Calculated properties

Within LDA, a (100)-oriented Al3 Ga1 La1 surface (I4mm) (t_film = 10.6 Å) (remark: doubtful) is found to have a density of states within about 0.2 eV of the Fermi level of 0.503 states/eV per atom.
A Hf-for-Ti substitution (site 1 of 2) in C3 Mo1 Ti2 (Pnma) (1 out of 16) was studied in r²SCAN, where its substitution energy equals 0.23 eV.